First-principles data

C3 Hf4 N3 Y2 (space group P2/c), 2 + 2 superlattice
functional: r2SCAN
atomic volume: 13.0 Å3/atom

W2Co5Ir5 (space group Pmmm), 1 + 1 superlattice
functional: OFR2
remark: doubtful: it includes the strain energy of another functional's geometry
ΔH_f: -0.08 eV per atom

Ir1 Pt1 Si2 (space group Pmc2_1), 3 + 3 superlattice
functional: r2SCAN
DOS near E_F (about ±0.4 eV): 0.201 states/eV per atom

BeHgSiGeAs4 (space group I-4), 1 + 1 superlattice
functional: rSCAN
remark: doubtful: it includes the strain energy of another functional's geometry
ΔH_f: -0.13 eV per atom